LuCuOS (P4/nmm, #129), at 5 GPa
functional: GGA-PBEsol
static permittivity: 18

Zr6PtBi2 (P-62m, #189)
functional: OFR2
density of states within about 0.4 eV of the Fermi level: 0.721 states/eV per atom

elemental tin (Fmmm, #69)
functional: SevenNet-0 (machine-learned potential)
highest zone-centre vibration of the computed cell: 63.59 cm⁻¹

Sn2ZrSe6 (R-3, #148), -3.6% biaxial strain parallel to (0001), zero out-of-plane strain
functional: optB88-vdW
remark: doubtful: the gap is so narrow that the bands may be crossed or inverted
calculated smallest direct gap: 0.512 eV

Rb2CdThSe4 (P2/m)
functional: r2SCAN+D3(BJ)+SOC
volume: 31 Å³/atom

ordered In0.5Al0.5N (R3m, #160), (10-10) biaxial strain, ε = +1.6%
functional: HSE06
calculated band gap: 1.7 eV
experiment: In0.5Al0.5N (alloy, wurtzite, P63mc): optical gap 2.56 eV (film, sputtered on sapphire, degenerate n-type 10^20-10^21 cm-3, Burstein-Moss shifted)

Na2OsZnC6N6 (Fm-3m, #225)
functional: GGA-PBEsol
onset of strong absorption (10 per μm): 4.525 eV
reflectance at 589 nm: 9.374 %
refractive index at 589 nm: 1.883
extinction coefficient at 589 nm: 0.000
refractive index at 193 nm: 1.567
extinction coefficient at 193 nm: 0.454

GaAlPSb (Pmm2), +2% biaxial strain in the (010) plane
functional: r²SCAN
volume: 25 Å³/atom

Sc2CF2 (R-3m), +2.25% biaxial strain in the (0001) plane, other dimensions held
functional: rVV10
remark: without LO-TO splitting
top optical phonon: 622 cm-1

KRbLaYS4 (P2/m, #10)
functional: GGA-PBEsol
bulk modulus: 43 GPa

NaYIn2Cl6 (R3, #146)
functional: rev-vdW-DF2
remark: doubtful
hole mass (harmonic mean over directions): 1.763 m_e

Sr2Ru4Si2AsP (Amm2), -3% uniaxial strain along [010]
functional: r²SCAN
density of states within about 0.2 eV of the Fermi level: 0.445 states/eV per atom
uniaxial stress, positive in tension: -7.572 GPa